First-principles data

NSnTi2 [P63/mmc]
functional: AM05
volume: 14.1 Å³/atom